Calculated properties

Calculations on FeMgSiO₄ (space group Imma) with r2SCAN+U yield a magnetization M of 0.00 Bohr magnetons per atom.
With hybrid DFT (HSE06), we obtain for Rb2Lu2TeS3 (space group R3m) a calculated band gap E_g of 1.62 eV.
With DFT (r2SCAN), we obtain for SrOsSi (space group P4/nmm) a compression modulus of 32 GPa.
With hybrid DFT (HSE06), we obtain for Ba₃Ti₂Tc₂O₁₁ (barium titanium technetium oxide) (space group Cmm2) a bandgap calculated with the HSE06 hybrid functional of 2.25 eV.